With DFT (PBEsol), we obtain for the (010) surface of TaTiSi2 in Pmc21 (14.9 Å film) a workfunction of 4.24 eV.